Relaxed structures from a DFT study of Rh on Ga's site in GaAlAs2 (P-4m2)

They can include metastable forms and reference structures, such as a clean host or a free molecule. Learned potentials proposed many of the starting structures, and made any amorphous part.

A periodic cell (Al12As24Ga11Rh, charge -2), relaxed in HSE06 with forces of up to 0.16 eV/Å left:
48
Lattice="-4.0142 -8.0284 -5.6691 4.0142 -8.0284 5.6691 -8.0284 4.0142 5.6691" pbc="T T T"
Al -5.977 -6.004 -2.86
Al -2.019 -10.053 -2.83
Al -2.037 -6.001 -2.843
As -2.003 -12.067 -1.429
As -6.026 -8.015 -1.428
As -1.996 -8.022 -1.433
As -5.971 -4.001 -1.428
As -1.968 -3.983 -1.43
Ga -8.023 -8.04 0.015
Ga -4.006 -8.024 -0.01
Ga -0.011 -8.027 0.008
Ga -7.999 -4.014 -0.034
Ga -3.973 -3.985 -0.01
Ga 0.014 -3.914 0.039
Ga -0.031 -12.152 0.05
As 0.008 -14.191 1.406
As -0.001 -10.064 1.394
As -4.018 -10.035 1.409
As -8.024 -6.019 1.426
As -4.016 -6.009 1.416
As -0.012 -5.99 1.392
As -8.031 -2.015 1.427
As -3.999 -1.987 1.42
As 0.05 -1.881 1.408
Al -2 -10.032 2.822
Al 1.983 -9.989 2.844
Al 1.965 -6.059 2.84
Al -6.028 -6.045 2.842
Al -2.007 -6.019 2.829
Al -6.015 -1.997 2.832
Al -1.948 -1.987 2.803
Al -6.007 -10.105 2.869
As -6.061 -8.06 4.249
As -2.072 -8.027 4.236
As 1.937 -8.018 4.236
As -6.026 -4.019 4.239
As -2.014 -4.005 4.232
As -6.015 0.008 4.248
As -5.988 -12.066 4.299
Ga -0.026 -8.023 5.616
Ga -4.059 -8.032 5.676
Ga -4.013 -4.024 5.674
Ga 0.005 -4.028 5.662
As -4.011 -6.025 7.11
As 0.01 -6.036 7.078
As -4.02 -2.024 7.111
Al -1.97 -5.98 8.523
Rh -4.054 -4.028 11.226

A periodic cell (Al12As24Ga11Rh, charge +1, net moment 1 μB), relaxed in DD-RSH-CAM:
48
Lattice="-4.0142 -8.0284 -5.6691 4.0142 -8.0284 5.6691 -8.0284 4.0142 5.6691" pbc="T T T"
Al -6.051 -6.059 -2.873
As -2.041 -12.022 -1.456
As -5.982 -4.037 -1.475
As -2.016 -4.034 -1.48
As -6.019 -8.034 -1.436
As -2.014 -8.031 -1.431
Ga -8.019 -8.04 0.008
Ga -4.019 -8.039 0.002
Ga -7.947 -4.035 0.009
Ga -4 -4.027 -0.02
As -0.018 -14.124 1.344
As 0.005 -1.946 1.324
As -4.033 -10.043 1.447
As 0.01 -10.04 1.44
As -8.002 -6.035 1.427
As -4.006 -6.024 1.409
As 0.016 -6.014 1.439
As -8.004 -2.011 1.408
As -4.026 -2.019 1.405
Al -2.012 -10.037 2.83
Al -10.026 -5.988 2.79
Al -5.999 -6.022 2.832
Al -2.01 -6.012 2.823
Al -10.023 -2.051 2.78
Al -6.014 -2.023 2.831
Al -2.014 -1.975 2.789
Al -6.039 -10.049 2.872
As -6.015 -8.027 4.238
As -2.036 -8.022 4.224
As -6.014 -4.02 4.238
As -2.006 -3.99 4.201
As -5.999 -0.012 4.227
As -6.006 -12.048 4.362
As 1.991 -8.021 4.36
Ga -8.041 -8.018 5.605
Ga -8.024 -0.017 5.594
Ga -4.02 -8.017 5.679
Ga -0.076 -8.022 5.696
Ga -8.021 -4.012 5.653
Ga -4.003 -4.005 5.658
Ga -0.023 -3.992 5.661
As -4.012 -6.004 7.102
As -0.046 -5.992 7.096
As -4.01 -2.019 7.107
Al -6.002 -6.007 8.522
Al -2.034 -6.011 8.54
Al -6.001 -2.008 8.525
Rh -4.015 -4.01 11.294

A periodic cell (Al12As24Ga11Rh, net moment 2 μB), relaxed in DD-RSH-CAM:
48
Lattice="-4.0142 -8.0284 -5.6691 4.0142 -8.0284 5.6691 -8.0284 4.0142 5.6691" pbc="T T T"
Rh -4.014 -8.024 -5.665
Al -6.047 -6.032 -2.826
As -2.014 -12.06 -1.443
As -6.03 -8.025 -1.413
As -1.998 -8.025 -1.418
As -6.014 -4.011 -1.435
As -2.009 -3.996 -1.445
Ga -4.011 -8.024 0.002
Ga -8.037 -4.021 -0.022
Ga -4.01 -4.008 -0.003
As 0.011 -10.073 1.412
As -4.013 -10.035 1.421
As -8.025 -6.017 1.428
As -4.014 -6.016 1.424
As 0 -5.986 1.412
As -8.027 -2.01 1.411
As -4.016 -2.001 1.422
As -0.01 -14.142 1.459
As 0.01 -1.917 1.452
Al -6.02 -10.063 2.829
Al -2.001 -10.041 2.823
Al -10.018 -6.013 2.847
Al -6.021 -6.027 2.835
Al -2.006 -6.019 2.829
Al -10.018 -2.016 2.836
Al -6.026 -2.005 2.826
Al -2.015 -1.99 2.84
As -6.024 -8.049 4.226
As -2.009 -8.034 4.227
As -6.023 -4.013 4.232
As -2.011 -4.013 4.23
As -6.019 0.01 4.228
As -6.047 -12.047 4.261
As 2.034 -8.021 4.26
Ga -8.031 -8.103 5.644
Ga 0.011 -8.032 5.644
Ga -8.027 0.068 5.645
Ga -4.016 -8.03 5.657
Ga -8.02 -4.013 5.672
Ga -4.016 -4.02 5.664
Ga -0.001 -4.013 5.664
Ga -4.025 0 5.68
As -4.01 -6.028 7.091
As -0.007 -6.026 7.078
As -4.016 -2.015 7.09
Al -6.014 -6.001 8.496
Al -2.002 -6.004 8.497
Al -6.022 -2.023 8.493

A periodic cell (Al12As24Ga11Rh, charge -4), relaxed in DD-RSH-CAM:
48
Lattice="-4.0142 -8.0284 -5.6691 4.0142 -8.0284 5.6691 -8.0284 4.0142 5.6691" pbc="T T T"
Al -2.098 -10.072 -2.856
Al -5.929 -5.973 -2.892
Al -2.075 -5.948 -2.829
As -6.01 -8.002 -1.465
As -2.003 -8.013 -1.481
As -2.005 -12.085 -1.43
As -5.99 -3.981 -1.42
As -1.933 -3.956 -1.401
Ga -8.009 -8.027 0.004
Ga -3.994 -8.01 -0.025
Ga -0.033 -7.998 -0.002
Ga -8.047 -3.985 -0.047
Ga -3.967 -3.957 -0.022
Ga -0.064 -12.127 0.104
Ga 0.014 -3.905 0.122
As 0.039 -14.148 1.395
As -4.042 -10.015 1.414
As -0.023 -10.015 1.386
As -8.055 -6.005 1.439
As -4.022 -5.986 1.417
As -0.008 -6.006 1.428
As -3.989 -1.975 1.438
As 0.021 -1.842 1.358
As -8.055 -1.994 1.453
Al -2.016 -10.017 2.821
Al -6.042 -6.04 2.844
Al -2.016 -6.031 2.845
Al -6.016 -1.969 2.833
Al -1.907 -2.002 2.787
Al -6.029 -10.1 2.908
Al 1.952 -9.96 2.871
Al 1.976 -6.129 2.904
As -6.027 -4.004 4.237
As -2.037 -4.011 4.239
As -6.043 -12.044 4.298
As 2.126 -8.064 4.3
As -6.095 -8.036 4.268
As -2.066 -8.034 4.256
As -6.031 0.026 4.263
Rh -7.979 -11.991 5.606
Ga 0.076 -8.033 5.563
Ga -4.07 -8.013 5.684
Ga -4.023 -4.029 5.712
Ga 0 -4.032 5.669
As 0.03 -6.055 7.075
As -4.028 -2.004 7.133
As -4.023 -6.029 7.158
Al -1.952 -5.947 8.545

A periodic cell (Al12As24Ga11Rh, charge -3, net moment 1 μB), relaxed in DD-RSH-CAM:
48
Lattice="-4.0142 -8.0284 -5.6691 4.0142 -8.0284 5.6691 -8.0284 4.0142 5.6691" pbc="T T T"
Al -5.948 -5.989 -2.874
Al -2.063 -10.071 -2.836
Al -2.064 -5.971 -2.835
As -1.993 -8.018 -1.465
As -1.994 -12.088 -1.433
As -6.019 -8.009 -1.45
As -5.989 -3.988 -1.425
As -1.947 -3.966 -1.422
Ga -8.02 -8.024 0.005
Ga -3.995 -8.012 -0.03
Ga -0.021 -8.02 0.005
Ga -8.032 -3.991 -0.043
Ga -3.971 -3.969 -0.023
Ga -0.041 -12.169 0.084
Ga 0.014 -3.892 0.084
As 0.022 -14.207 1.409
As -0.003 -10.059 1.382
As -4.014 -10.02 1.398
As -8.047 -6.006 1.434
As -4.021 -5.995 1.411
As -0.014 -5.992 1.398
As -8.05 -1.996 1.442
As -3.995 -1.989 1.44
As 0.023 -1.861 1.418
Al -1.998 -10.027 2.818
Al -6.037 -6.035 2.837
Al -2.013 -6.028 2.831
Al -6.022 -1.975 2.83
Al -1.934 -2.006 2.812
Al -5.998 -10.093 2.856
Al 1.969 -9.972 2.851
Al 1.969 -6.096 2.853
As -6.08 -8.046 4.244
As -2.06 -8.032 4.242
As -6.028 -4.005 4.233
As -2.034 -4.021 4.242
As -6.027 0.031 4.247
As -6.006 -12.032 4.266
As 2.023 -8.037 4.253
Ga 0.03 -8.038 5.595
Ga -4.065 -8.021 5.671
Ga -4.024 -4.031 5.697
Ga 0.006 -4.036 5.661
As 0.026 -6.05 7.078
As -4.017 -6.032 7.135
As -4.02 -2.008 7.115
Al -1.959 -5.949 8.524
Rh -4.006 -4.024 11.222

A periodic cell (Al12As24Ga11Rh), relaxed in DD-RSH-CAM with forces of up to 0.10 eV/Å left:
48
Lattice="-4.0142 -8.0284 -5.6691 4.0142 -8.0284 5.6691 -8.0284 4.0142 5.6691" pbc="T T T"
Al -1.961 -10.036 -2.751
Al -5.997 -6.034 -2.815
Al -1.951 -6.01 -2.752
As -1.987 -12.089 -1.417
As -6.025 -8.022 -1.402
As -1.984 -8.026 -1.369
As -6.087 -4.018 -1.411
As -2.029 -3.961 -1.407
Ga -3.997 -12.056 0.008
Ga -4.017 -8.03 0.03
Ga -8.167 -4.018 -0.004
Ga -4.051 -4 0.016
Ga -0.006 -3.874 0.007
As -4.027 -10.055 1.444
As -0.006 -10.112 1.386
As -8.047 -6.018 1.432
As -4.015 -6.015 1.441
As -0.012 -5.957 1.387
As -8.032 -2.008 1.42
As -3.982 -1.983 1.428
As 0.086 -14.195 1.505
As 0.085 -1.856 1.492
Al -6.066 -10.066 2.821
Al -1.998 -10.061 2.827
Al -6.033 -6.025 2.829
Al -1.991 -6.016 2.829
Al -6.014 -1.992 2.816
Al -1.972 -1.98 2.847
As 2.091 -8.029 4.073
As -6.008 -8.057 4.213
As -1.936 -8.042 4.214
As -6.025 -4.008 4.218
As -1.981 -4.011 4.228
As -6.047 0.024 4.219
As -6.254 -12.051 4.288
Ga -3.973 -8.057 5.62
Ga 0.115 -8.022 5.636
Ga -4.01 -4.014 5.63
Ga -7.998 -8.173 5.668
Rh 3.849 -8.02 5.685
Ga -8.003 -4.015 5.693
Ga -4.039 0.024 5.653
As -4.007 -6.043 7.028
As -4.019 -1.999 7.041
As 0.017 -6.028 7.109
Al -6.017 -6.055 8.418
Al -6.024 -1.977 8.424
Al -2.038 -6.007 8.48

A periodic cell (Al12As24Ga11Rh, charge -2), relaxed in DD-RSH-CAM:
48
Lattice="-4.0142 -8.0284 -5.6691 4.0142 -8.0284 5.6691 -8.0284 4.0142 5.6691" pbc="T T T"
Al -1.996 -10.053 -2.803
Al -6.016 -5.999 -2.822
Al -2.046 -6.013 -2.827
As -2.007 -12.085 -1.44
As -6.037 -8.011 -1.414
As -1.984 -8.026 -1.419
As -5.998 -3.986 -1.42
As -1.98 -3.97 -1.444
Ga -0.035 -12.213 0.048
Ga -4.006 -8.019 -0.008
Ga 0.002 -8.028 0.022
Ga -8.052 -4.014 -0.049
Ga -3.983 -3.982 -0.008
Ga 0.015 -3.853 0.026
As 0.015 -10.094 1.399
As -4.017 -10.032 1.41
As -8.029 -6.013 1.428
As -4.023 -6.008 1.425
As -0.023 -5.952 1.372
As -8.049 -2.019 1.43
As -3.996 -1.98 1.427
As -0.038 -14.255 1.469
As 0.069 -1.822 1.461
Al -1.996 -10.032 2.816
Al 2.004 -9.967 2.839
Al -6.036 -6.051 2.846
Al 1.957 -6.062 2.812
Al -2.007 -6.016 2.825
Al -6.024 -1.994 2.825
Al -1.952 -1.97 2.818
Al -6.009 -10.124 2.851
As -6.063 -8.081 4.237
As -2.042 -8.028 4.228
As 2.022 -7.995 4.231
As -6.027 -4.018 4.23
As -2.011 -4.003 4.222
As -6.015 0.02 4.23
As -6.035 -12.092 4.256
Ga 0.031 -8.03 5.59
Ga -4.049 -8.04 5.662
Ga -4.012 -4.024 5.668
Ga 0.005 -4.031 5.662
Ga -4.021 -0.01 5.69
As 0.022 -6.052 7.065
As -4.007 -6.032 7.096
As -4.022 -2.025 7.11
Al -1.962 -5.986 8.485
Rh -4.027 -4.023 11.286

A periodic cell (Al12As24Ga11Rh, charge -2, net moment 2 μB), relaxed in DD-RSH-CAM:
48
Lattice="-4.0142 -8.0284 -5.6691 4.0142 -8.0284 5.6691 -8.0284 4.0142 5.6691" pbc="T T T"
Al -5.947 -5.997 -2.861
Al -2.005 -10.073 -2.805
Al -2.012 -5.978 -2.818
As -1.986 -12.088 -1.417
As -6.007 -8.02 -1.448
As -1.993 -8.021 -1.445
As -6.017 -4 -1.423
As -1.969 -3.972 -1.42
Ga -8.015 -8.028 -0.006
Ga -4 -8.024 -0.01
Ga -0.012 -8.032 0.008
Ga -8.074 -4.007 -0.044
Ga -3.992 -3.986 -0.016
Ga -0.006 -12.149 0.052
Ga 0.008 -3.917 0.054
As 0.064 -14.136 1.44
As -0.012 -10.075 1.377
As -4.021 -10.033 1.421
As -8.027 -6.015 1.426
As -4.011 -6.006 1.419
As -0.022 -5.992 1.377
As -8.016 -2.014 1.44
As -3.978 -1.99 1.426
As 0.071 -1.941 1.462
Al -1.997 -10.035 2.82
Al 1.969 -10.018 2.808
Al -6.025 -6.03 2.832
Al -2.001 -6.029 2.829
Al 1.967 -6.033 2.798
Al -5.997 -1.987 2.828
Al -1.933 -2.016 2.816
Al -6.014 -10.101 2.872
As 1.934 -8.02 4.118
As -6.046 -8.042 4.23
As -2.04 -8.036 4.241
As -6.025 -4.009 4.234
As -2.017 -4.023 4.24
As -6.025 0.014 4.242
As -6.109 -12.052 4.309
Rh 3.855 -8.053 5.63
Ga 0.022 -8.026 5.613
Ga -4.042 -8.037 5.672
Ga -4.018 -4.028 5.682
Ga 0.011 -4.028 5.667
As -4.01 -6.036 7.111
As 0.028 -6.037 7.093
As -4.01 -2.008 7.097
Al -1.975 -5.97 8.528

A periodic cell (Al12As24Ga11Rh, charge -1, net moment 1 μB), relaxed in DD-RSH-CAM:
48
Lattice="-4.0142 -8.0284 -5.6691 4.0142 -8.0284 5.6691 -8.0284 4.0142 5.6691" pbc="T T T"
Al -5.999 -6.021 -2.834
As -1.983 -12.082 -1.441
As -6.021 -8.023 -1.422
As -1.983 -8.028 -1.416
As -6.027 -4.006 -1.432
As -1.982 -3.97 -1.428
Ga -4.003 -8.025 0
Ga -8.086 -4.016 -0.049
Ga -4.005 -3.993 -0.014
As 0.008 -10.098 1.372
As -4.009 -10.045 1.413
As -8.026 -6.012 1.422
As -4.006 -6.007 1.417
As -0.007 -5.97 1.376
As -8.023 -2.009 1.406
As -3.985 -1.993 1.42
As 0.05 -14.178 1.496
As 0.064 -1.862 1.463
Al -6.018 -10.101 2.832
Al -1.987 -10.047 2.809
Al -6.02 -6.034 2.825
Al -1.992 -6.022 2.819
Al -6.012 -1.991 2.811
Al -1.96 -1.991 2.826
Al -10.008 -6.032 2.867
Al -9.997 -1.991 2.871
As 1.998 -8.025 4.136
As -6.032 -8.064 4.21
As -1.999 -8.039 4.216
As -6.018 -4.011 4.215
As -1.998 -4.016 4.224
As -6.022 0.022 4.218
As -6.118 -12.06 4.279
Ga -4.016 -8.037 5.635
Ga 0.05 -8.035 5.608
Ga -8.019 -8.169 5.676
Rh 3.891 -8.006 5.659
Ga -8.014 -4.015 5.674
Ga -4.009 -4.026 5.651
Ga 0.022 -4.028 5.655
Ga -4.02 0.007 5.666
Ga -8.012 0.131 5.684
As -3.997 -6.038 7.074
As 0.024 -6.04 7.072
As -4.009 -2.013 7.071
Al -6.027 -6.014 8.454
Al -1.981 -5.982 8.491
Al -6.038 -2.017 8.45

A periodic cell (Al12As24Ga11Rh, charge -1, net moment 3 μB), relaxed in DD-RSH-CAM:
48
Lattice="-4.0142 -8.0284 -5.6691 4.0142 -8.0284 5.6691 -8.0284 4.0142 5.6691" pbc="T T T"
Al -5.997 -6.003 -2.856
As -6.011 -8.026 -1.456
As -2.001 -8.023 -1.468
As -1.991 -12.059 -1.44
As -6.011 -4.006 -1.429
As -1.981 -4.001 -1.434
Ga 0 -12.069 0.011
Ga -3.999 -8.021 -0.024
Rh -12.033 -4.01 0.001
Ga -8.043 -4.009 -0.032
Ga -3.994 -4 -0.012
Ga 0.007 -3.988 0.015
As 0.008 -14.051 1.426
As -4.002 -10.029 1.402
As 0.008 -10.036 1.401
As -8.027 -6.019 1.412
As -4.006 -6.016 1.413
As 0.008 -6.025 1.407
As -8.03 -2.006 1.414
As -4.009 -2.001 1.42
As 0.007 -2.003 1.425
Al -6.002 -10.06 2.827
Al -1.995 -10.038 2.819
Al 2.001 -10.021 2.83
Al -10.047 -6.041 2.817
Al -6.02 -6.027 2.821
Al -1.996 -6.026 2.823
Al -10.045 -1.98 2.816
Al -6.019 -2 2.819
Al -1.981 -2.021 2.815
As -6.028 -12.043 4.23
As -6.032 -8.037 4.221
As -2.011 -8.034 4.23
As 2.036 -8.036 4.231
As -6.02 -4.014 4.223
As -2.009 -4.023 4.236
As -6.023 0.004 4.229
Ga 0.031 -8.036 5.625
Ga -4.024 -8.029 5.653
Ga -8.035 -4.014 5.653
Ga -4.014 -4.027 5.668
Ga 0.016 -4.025 5.658
Ga -4.005 -0.003 5.655
As -4.011 -6.033 7.096
As 0.01 -6.038 7.075
As -4.007 -2.011 7.086
Al -1.986 -6.004 8.499
Al -6.022 -2.033 8.5
